Calculated properties

DFT-r2SCAN run on W2NbAl5 (space group I4/mmm) finished: density = 7.981 g/cm³, mean distance to the nearest neighbour = 2.724 Å, lattice constant a = 3.853 Å, lattice constant c = 16.70 Å, mean distance from the W site to its 12 nearest neighbours = 2.786 Å
DFT-r2SCAN run on Cd5Hg3Se6Te2 (space group R3m) finished: density = 6.415 g/cm³, mean distance to the nearest neighbour = 2.690 Å, lattice constant a = 4.428 Å, lattice constant c = 86.58 Å, mean distance from the Hg site to its 4 nearest neighbours = 2.705 Å
DFT-PBEsol run on Hf2S2SeTe (space group P21/m) finished: density = 6.774 g/cm³, mean distance to the nearest neighbour = 2.593 Å, lattice constant a = 6.567 Å, lattice constant b = 3.683 Å, lattice constant c = 12.77 Å, β of the conventional cell = 94.71 °
r²SCAN+rVV10 run on Sn2GeCuSe4 (space group Pm) finished: density = 5.832 g/cm³, mean distance to the nearest neighbour = 2.533 Å, lattice constant a = 4.625 Å, lattice constant b = 3.960 Å, lattice constant c = 10.85 Å, β of the conventional cell = 98.97 °
r²SCAN+D3(BJ) run on CaSbSe3 (space group R-3) finished: density = 4.449 g/cm³, mean distance to the nearest neighbour = 2.587 Å, lattice constant a = 7.003 Å, lattice constant c = 21.03 Å, mean distance from the Se site to its first shell of neighbours = 2.485 Å
DFT-PBEsol run on Fe-Ni-Zn-Cd compound FeNiZn4Cd2 (space group P4/mmm) finished: density = 8.729 g/cm³, mean distance to the nearest neighbour = 2.719 Å, lattice constant a = 5.443 Å, lattice constant c = 3.857 Å, mean distance from the Fe site to its 12 nearest neighbours = 2.726 Å
DFT-r2SCAN run on InTaO4 (indium tantalum oxide) (space group P1) finished: density = 8.158 g/cm³, mean distance to the nearest neighbour = 1.967 Å, lattice constant a = 7.063 Å, lattice constant b = 7.140 Å, lattice constant c = 7.563 Å, mean distance from the In site to its 6 nearest neighbours = 2.179 Å
DFT-HSE06 run on Mg2LaNbO6 (magnesium lanthanum niobium oxide) (space group C2/m) finished: density = 4.676 g/cm³, mean distance to the nearest neighbour = 2.006 Å, lattice constant a = 10.93 Å, lattice constant b = 5.340 Å, lattice constant c = 5.184 Å, β of the conventional cell = 117.9 °